Computed values

Crystal, Symmetry, Functional, Remark, Energy of mixing from La2YO3 and La2BiO3 in the P-3m1 structure [meV/atom]
La₄YBiO₆, C2/m, PBEsol, doubtful: the cell and its end members may not have kept one structure, 58.41